Simulation summary

Calculations on titanium at the tantalum position (TiTa) (site 2 of 2) in ordered Ta0.5Nb0.5As0.25P0.75 [C2, monoclinic] (1 of 8 replaced) with PET-MAD-S 1.6 (machine-learned potential) yield a ΔE_sub of -0.72 eV. With r2SCAN meta-GGA, we obtain for a (11-20) slab of Sc2CS [P3m1, trigonal] (thickness t = 5.7 Å) (remark: doubtful: it includes the strain energy of another functional's geometry) a surface energy γ of 0.97 J/m^2. With DFT (PBEsol), we obtain for a (100) slab of ordered Ta0.5Nb0.5As0.5P0.5 [Imm2, orthorhombic] (thickness t = 10.1 Å) a mean nearest-neighbour (NN) spacing of 2.488 Å, a slab thickness between the outermost nuclei of 8.723 Å and a smallest interatomic separation of 2.364 Å. Calculations on a neutral N interstitial in InAlN2 [P3m1] (36-atom cell, from the pure elements) with DFT (PBEsol) yield a defect formation energy of 2.89 eV.